crystal  symmetry  system  functional  remark  result
Ca2Sn2SiGeO10  C2  -  DFT-PBE  -  calculated VBM–CBM gap 3.1 eV
Se4TaW  P-6m2, #187  neutral Ta vacancy (V(Ta)), 24-atom supercell, referenced to the pure elements  PET-OMAD-S (machine-learned potential)  doubtful: it includes the strain energy of another functional's geometry  defect formation energy 4.3 eV
NbWSe4  P-6m2  Bi substituting for W, 1 in 4  DFT-PBEsol  doubtful  DOS within ~0.4 eV of EF 0.575 states/eV per atom
Al4N6ScY  Cm, #8  Ge dopant on a N site (Ge(N)) (site 2 of 4), 1 in every 18 substituted  DFT-PBE  -  net magnetic moment of the simulation cell (spin only) 1 μB; largest local spin magnetic moment μ_spin 0.580 μB
ordered AlSe0.75S0.25  P3m1, #156  Sn dopant on an Al site (Sn(Al)) (site 2 of 4), 1 in every 16 substituted  rVV10  -  substitution energy E_sub 1.8 eV
MoN2Zr  P-6m2, #187  (11-20) surface, 4.4 Å thick film  DFT-PBEsol  -  electron work function 3.7 eV
AlAuC2N4  C2/m, #12  neutral Al self-interstitial (Al(i)), 24-atom supercell, referenced to the pure elements  revPBE  doubtful: it includes the strain energy of another functional's geometry  defect formation energy 2.2 eV
ordered Sb2Se1.5Te1.5  C2/m, #12  (010) surface, 6.2 Å thick film  DFT-PBEsol  -  surface energy per unit area 0.5 J m⁻²